Simulation summary

MoO3 [Cmcm] | derived from perturbation theory for the dielectric response (r²SCAN) | largest principal refractive index: 2.56 | largest principal Born charge of Mo: 10.46 e